Simulation summary

| Compound | Space group | System | Method | Result |
|---|---|---|---|---|
| ordered W₀.₅Mo₀.₅S₁.₅Se₀.₅ | P3m1 | (0001) in-plane biaxial strain of -0.8% | PBE+D3(BJ) | strain-induced change in total energy 2.127 meV/atom; average of the two in-plane principal stresses (tension taken as positive) -2.257 GPa |
| H₃TeCCl₃ | P2₁/c | uniaxially strained by +1% along [010] | rev-vdW-DF2 | strain-induced change in total energy 0.008 meV/atom; σ (uniaxial, tension positive) 0.087 GPa |